Calculated properties

compound, case, method, remark, net Ru growth per cycle (200 °C) [atoms/nm²], net Ru growth per cycle (300 °C) [atoms/nm²], net Ru growth per cycle (400 °C) [atoms/nm²]
"thermal ALD of Ru on Ru(10-11) from Ru(acac)3, then SiH4", "doses: 10 Pa for 2 s then 100 Pa for 10 s, with 5 s purges, acac: acetylacetonate", a mean-field microkinetic model on r²SCAN+rVV10//rev-vdW-DF2 (worse than guessing on published processes), "this model missed its lab check; the precursor already loosens a ligand as it lands; the model has no sink for the precursor's carbon, so any that stays limits growth; no growth of Ru, with solid Si favoured; that may be false, as this functional puts deposition too far uphill", 0.00, 0.00, 0.00